Calculated properties

According to RPBE//r2SCAN+rVV10, the etch step (*NH)Si(CH3)3 + H2O(g) → *NH2 + Si(CH3)3(OH)(g) (H2O breaking the last Si-N back bond) on α-cristobalite SiO2(101) with 4.9 single silanols per nm² (1.63 nm² cell) (remark: r2SCAN+rVV10 missed its lab check on barriers; a lower path may exist) has an activation barrier (from the adsorbed state) of 1.30 eV, a transition-state energy (relative to the separated reactants) of 1.08 eV and a reverse barrier (from the adsorbed products) of 1.42 eV.

According to r2SCAN+rVV10, the reaction GeH3SiH3(g) + H* → GeH3* + SiH4(g) (exchange with a surface group; the molecule's Ge atom gives one of its own H atoms to the leaving group, and takes the surface's) at a surface Ge atom on H-terminated Ge(111) (cell cross-section 1.25 nm² parallel to the surface) (remark: not checked against measurements) has an activation barrier (from the adsorbed state) of 1.46 eV, a transition-state energy (relative to the separated reactants) of 1.26 eV, a reverse barrier (from the adsorbed products) of 1.80 eV and an overall barrier (largest rise from any state to a later one, desorption included) of 1.46 eV.

According to HSE06-D3(BJ)//r2SCAN+rVV10 with a CCSD(T) cluster correction, the etch step (*O)2(*SiCl)SiCl + Cl(g) → (*O)2SiCl2 + *SiCl• (Cl• breaking the Si-Si dimer bond; O inserted in two of its back bonds) on (2×1)-reconstructed Si(100) carrying one Cl on every dimer atom (simulation cell with a 1.18 nm² cross-section parallel to the surface) (remark: this method missed its lab check on barriers; a lower path may exist; its electronic state is in doubt; semilocal DFT tends to lower or remove radicals' barriers) has an activation barrier (from the adsorbed state) of 0.77 eV and a reverse barrier of 2.51 eV.